According to r²SCAN, Ga$_8$CeK (Cmmm, #65) has a V/N of 21 Å³/atom. At the HSE06 level, AlSi$_2$O$_6$H (P1, #1) shows a calculated minimum direct energy gap of 7.17 eV. At the r²SCAN level, NiHf$_2$S (P6$_3$/mmc, #194) shows a bulk modulus B$_0$ of 134 GPa. At the r2SCAN+rVV10 level, PbMgLi$_2$ (Fm$\bar{3}$m, #225) shows an enthalpy of formation of -0.3 eV per atom. According to r²SCAN, Hf$_3$YN$_4$ (Cmmm, #65) has an enthalpy of formation of -1.9 eV per atom. According to r2SCAN+rVV10, TlAs$_4$O$_6$I (P6/mmm, #191) has an enthalpy of formation of -1.2 eV per atom. At the r2SCAN+rVV10 level, CsGaSnTe4 (P2) shows a total magnetic moment per atom of 0.0 μB per atom. At the r²SCAN level, Y3Mg2H4 (I4/mmm) shows a crystallographic density D$_x$ of 3.55 g/cm^3, a signed distance to the hull of all other phases (positive above) of 14 meV/atom, an atomization energy per atom of 3.35 eV per atom and a density of states at the Fermi level of 0.34 per eV per atom. At the HSE06 level, InNi$_6$Pa$_8$ (R$\bar{3}$, #148) shows a V/N of 20 Å³/atom. At the a learned potential, on a structure that the potential relaxed and DFT didn't level, Ni$_3$Ho$_5$B (C2/m, #12) shows a volume after relaxation with a machine-learning interatomic potential instead of DFT of 19.93 Å³/atom, a MLIP formation energy (MLIP-relaxed structure, no DFT relaxation) of -0.320 eV per atom and a ΔE$_{MLIP}$ vs. competing phases (MLIP-relaxed, not DFT-relaxed) of 96 meV/atom. According to r²SCAN, IrLaK$_2$O$_6$ (Fm$\bar{3}$m, #225) has a maximum local moment m$_{max}$ of 0.69 Bohr magnetons, a μ_0M_s of 0.00 T, an absolute value of the spin polarization at E$_F$ of 0.0 % and an energy by which FM order is favored over the best competing order of -20 meV per magnetic atom. At the PBE level, InRbTe$_2$ (I4/mcm, #140) shows a total magnetic moment per atom of 0.0 μB per atom. According to vdW-DF-cx, As$_2$Se$_2$S (Cm, #8) has a total magnetic moment per atom of 0.0 μB per atom. According to PBE, Hf$_2$FeO$_5$ (Cmcm, #63) has a crystallographic density D$_x$ of 7.45 g/cm^3, a signed distance to the hull of all other phases (positive above) of 121 meV/atom and an atomization energy per atom of 6.92 eV per atom. At the r²SCAN level, hexagonal La2O3 (P-3m1) shows a total magnetic moment per atom of 0.0 μB per atom. At the r²SCAN level, BeB$_2$S$_4$ (I$\bar{4}$, #82) shows a crystallographic density D$_x$ of 2.66 g/cm^3 and an atomization energy per atom of 4.67 eV per atom.